DFT results

With HSE12s, we obtain for neutral antisite In on the Sn sublattice in Sr2InSn (space group Fm-3m, cubic) (calculated in a cell of 32 atoms) a density of states within about 0.4 eV of the Fermi level of 0.515 states/eV per atom.
Calculations on Hf3Si2 (space group P4/mbm, tetragonal) with r²SCAN-L yield a density of states within about 0.4 eV of the Fermi level of 0.646 states/eV per atom.
Calculations on ordered CsCuCdSe1.5S0.5 (space group Cm, monoclinic) with vdW-DF2 yield a volume of 32.7 Å³/atom.
With r²SCAN+D3(BJ), we obtain for Zn-site Cu (3-fold site) in MgZn2WO6 (space group R3, rhombohedral) (substituted fraction x = 1/8) (remark: doubtful: the run may have ended in a false, metastable or unconverged electronic or spin state) a calculated widest gap near the Fermi level of 1.762 eV and a calculated gap between filled and empty levels of 0.000 eV.
Calculations on Rb2TeAt6(101) surface (space group I4/m, tetragonal) (13.5 Å thick) with r²SCAN yield an ionization energy of 5.73 eV.
Calculations on the (311) surface of fluorite-type PtSn2 (space group Fm-3m) (5.8 Å film) with DFT-LDA yield a calculated band gap of 0.00 eV.
Calculations on Ni-site Zr (8-fold site) in Ti3Ni4 (space group R-3, rhombohedral) (doped with 12.5% zirconium) with vdW-DF2 yield a density of states within about 0.4 eV of the Fermi level of 1.096 states/eV per atom.
With r²SCAN, we obtain for a neutral Cu vacancy in TiAgCu4 (space group F-43m) (24-atom cell) a mean outward shift of the defect site's first shell of neighbours of -0.102 Å and a largest shift of a host atom of 0.117 Å.
With TASK, we obtain for Ba2HfS2Se2(100) surface (space group I4/mmm, tetragonal) (12.3 Å thick) an ionization energy of 4.36 eV.
Calculations on In3NP2(110) surface (space group Cmc21, orthorhombic) (11.5 Å thick) with GGA-PBEsol yield a calculated band gap of 0.78 eV.
With MGGAC, we obtain for In-site Cd in Sc3InO2 (space group Pmmn, orthorhombic) (substituted fraction x = 1/4) a density of states within about 0.4 eV of the Fermi level of 0.269 states/eV per atom.
Calculations on Ba3RuCu2O9 (space group P-3m1) with r²SCAN yield a lattice constant a of 5.631 Å and a lattice constant c of 6.977 Å.